Calculated properties

r²SCAN+rVV10 predicts that amorphous Si0.49C0.23N0.19H0.09 (2.643 g/cc) (remark: a learned potential made the glass; this method failed its lab check; its conductivities tend to be low) has a 600 K thermal conductivity by the Allen-Feldman (AF) method of 1.32 W/(m K). r²SCAN+rVV10 gives amorphous Sn79Si13Zn8 oxide (remark: a learned potential made the glass) a mass density (ρ) of 5.906 g/cc, an elastic modulus (E) of 105.941 GPa, an average cation coordination of 5.532, an average distance between bonded atoms of 2.024 Å and an E_form of -1.859 eV per atom.